Q: What does RPBE//rev-vdW-DF2 give for the reaction CH3NH2* → CH3* + NH2* on Si/Ti-terminated C54-TiSi2(131) (axes a < b < c)?
A: The energy barrier for the surface reaction from the adsorbed initial state is 2.16 eV and the transition-state energy referenced to the vapor-phase reactant is 1.11 eV.

Task: estimate the rev-vdW-DF2 result for OC(O)CFO(a) → CFC(O)O(a) + O(a) on the Cu(111) facet (remark: this method missed its lab check).
Answer: energy barrier for the surface reaction from the adsorbed initial state 2.39 eV

Task: estimate the rev-vdW-DF2 result for the reaction CH2C(CH2)CH2O* → tmm* + O* on Ru(10-11) (tmm: trimethylenemethane) (remark: this method missed its lab check).
Answer: energy barrier for the surface reaction from the adsorbed initial state 0.62 eV

Q: What does rev-vdW-DF2 give for the reaction cyclo[CH(O)CHCH2CHCHCH]* → cyclo[CCH(O)CHCHCHCH2]* + H* on Rh(211) (remark: this method missed its lab check)?
A: The energy barrier for the surface reaction from the adsorbed initial state is 0.44 eV.

Task: estimate the optB88-vdW//rev-vdW-DF2 result for the reaction Si2H6* → 2 SiH3* on Mo(110) precovered with 10.7 Si per nm² (1.12 nm² cell) (remark: the same calculation in rev-vdW-DF2 missed its lab check on clean surfaces' barriers).
Answer: energy barrier for the surface reaction from the adsorbed initial state 0.78 eV, activation energy of the reverse reaction from the separately adsorbed products 1.99 eV and transition-state energy referenced to the vapor-phase reactant 0.31 eV

Task: estimate the RPBE//rev-vdW-DF2 result for N loss from TaNF3* to give TaF3* and N* on N-terminated ε-TaN(10-11).
Answer: energy barrier for the surface reaction from the adsorbed initial state 3.84 eV

Task: estimate the rev-vdW-DF2 result for the reaction cyclo[CH(SiH2)CHCHCHCH]* → cyclo[CH(SiH)CHCHCHCH]* + H* on Si-terminated hexagonal MoSi2(10-11) (remark: this method missed its lab check).
Answer: energy barrier for the surface reaction from the adsorbed initial state 0.04 eV

Task: estimate the r2SCAN+rVV10//rev-vdW-DF2 result for the reaction cyclo[CH(SiCl3)CHCHCHCH]* → cyclo[CH(SiCl2)CHCHCHCH]* + Cl* on Ru/Si-terminated CsCl-type RuSi(110) (remark: the same calculation in rev-vdW-DF2 missed its lab check; DFT didn't follow the whole path).
Answer: energy barrier for the surface reaction from the adsorbed initial state 1.58 eV and transition-state energy referenced to the vapor-phase reactant 0.03 eV

Task: estimate the RPBE//rev-vdW-DF2 result for CH2NCH2(a) → CH2NCH(a) + H(a) on the Ir(111) facet.
Answer: energy barrier for the surface reaction from the adsorbed initial state 0.36 eV

Q: What does optB88-vdW//rev-vdW-DF2 give for CH3CH(CH)NC(CH3)O(a) → CH3CH(C)NC(CH3)O(a) + H(a) on the Co(0001) facet (remark: the same calculation in rev-vdW-DF2 missed its lab check)?
A: The energy barrier for the surface reaction from the adsorbed initial state is 0.45 eV.

Task: estimate the optB88-vdW//rev-vdW-DF2 result for MoNF4* → MoF4* + N* on the Mo/N-terminated β-Mo2N(001) surface (remark: the same calculation in rev-vdW-DF2 missed its lab check).
Answer: energy barrier for the surface reaction from the adsorbed initial state 1.52 eV

Q: What does rev-vdW-DF2 give for the dissociation of adsorbed SiCl into adsorbed Cl and Si on the Si-terminated IrSi(011) surface (lattice parameters b < a < c) (remark: this method missed its lab check; the saddle is mainly another motion than the bond's breaking)?
A: The energy barrier for the surface reaction from the adsorbed initial state is 0.41 eV.

Task: estimate the optB88-vdW//rev-vdW-DF2 result for SiH3F* → SiH2F* + H* on Co/Si-terminated CoSi(100) (remark: the same calculation in rev-vdW-DF2 missed its lab check; it probably has a faster way to split).
Answer: energy barrier for the surface reaction from the adsorbed initial state 0.24 eV and transition-state energy referenced to the vapor-phase reactant -0.86 eV

Q: What does optB88-vdW//rev-vdW-DF2 give for dissociation of adsorbed HCHO into adsorbed CH2 and an adsorbed O atom on Si-terminated PtSi(011) (axes b < a < c) (remark: the same calculation in rev-vdW-DF2 missed its lab check)?
A: The energy barrier for the surface reaction from the adsorbed initial state is 1.06 eV and the transition-state energy referenced to the vapor-phase reactant is -0.96 eV.

Task: estimate the RPBE//rev-vdW-DF2 result for the reaction CH3CO* → CH3* + CO* on Ni(111).
Answer: energy barrier for the surface reaction from the adsorbed initial state 0.98 eV

Task: estimate the r2SCAN+rVV10//rev-vdW-DF2 result for the reaction Ti(N(CH3)2)2(NH)* → Ti(N(CH3)2)2* + NH* on N/Ti-terminated TiN(100) (remark: the same calculation in rev-vdW-DF2 missed its lab check).
Answer: energy barrier for the surface reaction from the adsorbed initial state 2.58 eV